crystal; symmetry; case; method; remark; net spin moment of the cell [μB]; largest spin moment on one atom [μB]
Fr2AgInCl6; Fm-3m; substitutional O impurity at the Cl site (OCl), substituted fraction x = 1/24; PBEsol; doubtful: the moment doesn't fit the electron count, so bands are partly filled on this k-mesh; 0.550; 0.320